First-principles data

*Mo(N(CH3)2)4 → *Mo(CH3NCH2)(N(CH3)2)3 + *H over Si/Mo(110) (Si precoverage 14.3 atoms/nm²), 1.75 nm² cell
functional: harmonic transition-state theory on RPBE//rev-vdW-DF2
remark: includes a transfer of charge that depends on the cell, and is probably overstated
log10 of the forward rate constant in s⁻¹ (200 °C): 4.2
log10 of the forward rate constant in s⁻¹ (300 °C): 5.6
log10 of the forward rate constant in s⁻¹ (400 °C): 6.4

RuOF4(a) + Si(CH3)3(a) → RuOF3(a) + SiF(CH3)3(a) on a Ru(0001) surface
functional: harmonic transition-state theory on RPBE//rev-vdW-DF2
remark: no saddle, as the path falls straight to the products; further bonds break past the saddle
log10 of the forward rate constant in s⁻¹ (200 °C, per site at unit coverages): 8.2
log10 of the forward rate constant in s⁻¹ (300 °C, per site at unit coverages): 9.1
log10 of the forward rate constant in s⁻¹ (400 °C, per site at unit coverages): 9.7
log10 of the backward rate constant in s⁻¹ (300 °C, per site at unit coverages): -5.9